Calculated properties

When Mo2S2SeTe in Cm (+2% biaxial strain in the (100) plane) is calculated with HSE06+D3(BJ), the volume per atom is 19 Å^3/atom.